* Au3In4Sn2 in P-3m1, neutral gold-on-tin antisite defect, 36-atom cell: r2SCAN+SOC electronic DOS in a window of about ±0.4 eV centered on the Fermi energy 0.348 states/eV per atom
* TiVW4N6 in Pm: DFT (r2SCAN) electronic DOS in a window of about ±0.4 eV centered on the Fermi energy 0.426 states/eV per atom
* Au4AgCu2Sn5 in P3m1, neutral tin-site vacancy (site 4 of 5), 36-atom cell: optPBE-vdW (remark: doubtful) electronic DOS in a window of about ±0.4 eV centered on the Fermi energy 0.384 states/eV per atom
* Sn4AsTe7 in P-3m1: r2SCAN+rVV10 electronic DOS in a window of about ±0.4 eV centered on the Fermi energy 0.418 states/eV per atom
* ZrPd4Al3 in R-3m, tantalum on the zirconium site, 1 in 4: r2SCAN+SOC electronic DOS in a window of about ±0.4 eV centered on the Fermi energy 0.479 states/eV per atom
* Hf2Zr3C2N3 in Cm, neutral zirconium-site vacancy (next to 3 C and 3 N), 30-atom cell: r2SCAN+SOC electronic DOS in a window of about ±0.4 eV centered on the Fermi energy 0.214 states/eV per atom
* FeCo9 in P-6m2: DFT-PBEsol electronic DOS in a window of about ±0.4 eV centered on the Fermi energy 1.133 states/eV per atom, spin polarization around the Fermi energy -31.24 %, G_VRH 102.8 GPa, E_VRH 268.5 GPa, C11 385.5 GPa, C12 193.8 GPa
* Cu7Zn in Fm-3m, neutral carbon in an interstitial position, 32-atom cell: DFT-PBEsol electronic DOS in a window of about ±0.4 eV centered on the Fermi energy 0.300 states/eV per atom
* hexagonal YSi2, gadolinium on the yttrium site, 1 in 8: DFT-PBEsol electronic DOS in a window of about ±0.4 eV centered on the Fermi energy 0.537 states/eV per atom, spin polarization around the Fermi energy -2.44 %, net spin magnetisation per cell 6.658 μB, largest local spin magnetic moment μ_spin 6.880 μB
* Ba5La3S8 in R-3m: BLYP electronic DOS in a window of about ±0.4 eV centered on the Fermi energy 0.364 states/eV per atom
* Co3Si in P63/mmc, Nb substituting for Co, 1 in 18: TM electronic DOS in a window of about ±0.4 eV centered on the Fermi energy 1.092 states/eV per atom
* LaYAl2 in P4/mmm, indium on the aluminum site, 1 in 16: HISS electronic DOS in a window of about ±0.4 eV centered on the Fermi energy 0.347 states/eV per atom